According to rev-vdW-DF2, a bilayer of H-WSTe (S-W-Te from the bottom) on H-WSTe (Te-W-S from the bottom) sliding from AbA BaB to AbA CbC stacking (sites labeled bottom to top, uppercase for anions and lowercase for cations) (remark: not checked against measurements) has a lattice const. (fixed to the 1L value) of 3.346 Å.

According to vdW-DF2, SiH2Cl2 adsorbed on bare IrO2(110) (coverage 0.83 per nm², reacted: split into SiHCl (on Ir and O), H (on O) and Cl (on Ir), 1 Si-H and 1 Si-Cl bonds opened) (remark: the same calculation in r2SCAN+rVV10 missed its lab check; the thin slab distorts; other products may be lower) has a ΔE_ads, reactive, from the gas phase (exothermic < 0) of -3.59 eV.

At the PBE0-D3(BJ) on r2SCAN+rVV10 geometries level, the reaction Si-O + HCl → Si-Cl + H-O of one molecule with one Si-O bond in Si28B6P4O75 glass (a borophosphosilicate with Si, B and P in the atomic proportions 14:3:2) (one scissile bond of 1.61 Å selected for a low-lying transition state, with 4 O around the target Si and 2 Si around the leaving O, whose other bond is at 140° to it) (remark: the same calculation in r2SCAN+rVV10 missed its lab check on reaction energies; the glass is a bond-switching model; the attacked bond doesn't fully break) shows a ΔE_rxn (vs. free molecule + empty glass, negative = favourable) of 0.60 eV.

According to GGA-PBEsol, F diffusion along the (11-24)[1-100] symmetric tilt grain boundary in hcp Ru (remark: the same calculation in r2SCAN missed its lab check) has a diffusion activation energy along [1-100], including any defect formation of 1.44 eV, a diffusion activation energy along [22-4-3], including any defect formation of 1.34 eV, an activation energy difference relative to bulk diffusion, along the easiest direction of -0.58 eV and a lowest grain-boundary diffusion activation energy relative to bulk, including the segregation energy of -2.55 eV.